Rb3PO2S2 [Pnma] by r2SCAN+rVV10 → net spin moment 0.00 μB per atom
Rh5Zn2In33Ga4 intermetallic [P4] by r2SCAN → net spin moment 0.00 μB per atom
Sr4Sb2O [I4mm] by r2SCANh → net spin moment 0.00 μB per atom
Rb3(N3)Br2 [C2/m] by r2SCAN → net spin moment 0.00 μB per atom